Calculated properties

r2SCAN+rVV10 predicts that Y2BaSe4 [Pnma, no. 62] has a pressure derivative of the highest mode frequency of 3.7 cm-1/GPa, a Grüneisen constant of the highest-frequency vibration of 0.90, a minimum mode Grüneisen parameter for frequencies at or above 50 cm-1 of -0.1 and a bulk modulus B of 56 GPa.

HSE06 + spin-orbit coupling predicts that electrons in TiAs2O7 [C2/c] has a thermoelectric power at 300 K and a carrier density of 1e+18 cm⁻³ of -577 μV/K, a thermoelectric power at 300 K and a carrier density of 1e+19 cm⁻³ of -382 μV/K, a thermoelectric power at 300 K and a carrier density of 1e+20 cm⁻³ of -208 μV/K and a thermoelectric power at 300 K and a carrier density of 1e+21 cm⁻³ of -85 μV/K.